Ti-substituted Hf0.5Zr0.5O2 with the tetragonal P42/nmc structure and an Ti cation fraction of 6.25%, clamped to the polar phase's (111) plane at -1% biaxial strain, in its own lowest orientation, one quasi-random Hf15Zr15Ti2O64 cell
functional: r2SCAN
remark: the same calculation in r2SCAN+rVV10 missed its lab check; the tetragonal cell is distorted, and is tetragonal only on average
mean static relative permittivity at constant strain: 31.1
static κ normal to the film at fixed strain, fourfold axis about 55° off the film normal: 25.7
minimum principal value of the static relative permittivity tensor at fixed strain: 18.6
intermediate principal low-frequency dielectric constant at constant strain, ionic plus electronic: 28.5
largest principal static dielectric constant at fixed strain: 46.1

germanium-doped HfO2, monoclinic P21/c polymorph, 18.8% cation-site doping, stress-free, one quasi-random Hf26Ge6O64 cell
functional: PBEsol
mean static relative permittivity at constant strain: 18.6
minimum principal value of the static relative permittivity tensor at fixed strain: 16.0
intermediate principal low-frequency dielectric constant at constant strain, ionic plus electronic: 19.0
largest principal static dielectric constant at fixed strain: 20.9

anatase TiO2:Ge (6 Ge_Ti per 8 f.u.), one quasi-random cell, stress-free, space group C2/m, the ideal anatase cell's axes a ≤ b, single domain at 0 K and fixed strain
functional: PBEsol
remark: the same calculation in r2SCAN+rVV10 missed its lab check
directionally averaged static relative permittivity ε_r: 15.2
static dielectric constant along a: 16.4
static dielectric constant along b: 17.8
static dielectric tensor component ε_cc: 11.3

vacancy-compensated Ba-doped Hf0.5Zr0.5O2 (monoclinic, P21/c) with 6.25% Ba on cation sites and 3.12% vacancies on O sites, clamped to the polar phase's (111) plane at +2% biaxial strain, in its own lowest orientation, one quasi-random Hf15Zr15Ba2O62 cell
functional: r²SCAN+rVV10
remark: not checked against measurements
mean static relative permittivity at constant strain: 19.8
static ε^S_33 in the film frame, long axis at ~55° and twofold axis at ~55° to the film normal, normal within the obtuse monoclinic angle: 20.9
⟨ε_∞⟩: 4.81
minimum principal value of the static relative permittivity tensor at fixed strain: 16.8
intermediate principal low-frequency dielectric constant at constant strain, ionic plus electronic: 21.1
largest principal static dielectric constant at fixed strain: 21.6

ZrO2 in the polar orthorhombic Pca2_1 phase, (111) film at 0% biaxial strain
functional: LDA
remark: not checked against measurements
mean static relative permittivity at constant strain: 24.5
out-of-plane static dielectric constant at fixed strain: 24.6
⟨ε_∞⟩: 5.50
static dielectric constant for E ∥ a (long axis), clamped cell: 21.3
static dielectric constant along b at fixed strain: 26.8
static dielectric constant along the polar c axis at fixed strain: 25.5

tetragonal (P42/nmc) ZrO2 with Sc on 6.25% of the cation sites and compensating vacancies on 1.56% of the O sites, stress-free, one quasi-random Zr30Sc2O63 cell
functional: LDA
remark: the same calculation in r2SCAN+rVV10 missed its lab check
mean static relative permittivity at constant strain: 37.8
minimum principal value of the static relative permittivity tensor at fixed strain: 21.6
intermediate principal low-frequency dielectric constant at constant strain, ionic plus electronic: 45.4
largest principal static dielectric constant at fixed strain: 46.6

La,Cl-codoped t-ZrO2 (P42/nmc) with 3.12% La on the cation sublattice and 1.56% Cl on the anion sublattice, stress-free, one quasi-random Zr31LaO63Cl cell
functional: r²SCAN+rVV10
remark: this method missed its lab check; the tetragonal cell is distorted, and is tetragonal only on average; functionals disagree widely
mean static relative permittivity at constant strain: 50.6
minimum principal value of the static relative permittivity tensor at fixed strain: 19.8
intermediate principal low-frequency dielectric constant at constant strain, ionic plus electronic: 57.7
largest principal static dielectric constant at fixed strain: 74.4

Si-substituted ZrO2 with the tetragonal P42/nmc structure and an Si cation fraction of 6.25%, clamped to the polar phase's (111) plane at 0% biaxial strain, in its own lowest orientation, one quasi-random Zr30Si2O64 cell
functional: LDA
remark: the same calculation in r2SCAN+rVV10 missed its lab check; functionals disagree widely
mean static relative permittivity at constant strain: 34.7
static κ normal to the film at fixed strain, fourfold axis about 55° off the film normal: 32.0
minimum principal value of the static relative permittivity tensor at fixed strain: 24.0
intermediate principal low-frequency dielectric constant at constant strain, ionic plus electronic: 38.1
largest principal static dielectric constant at fixed strain: 42.2